1. LiBa₂AlSi₂ [Pmm2]: r2SCAN density 3.56 g/cm³, cohesive energy 3.50 eV/atom, states at Fermi level 0.309 per eV per atom
2. Mg₂ZnS₃ [C2/m]: HSE06 calculated band gap 2.69 eV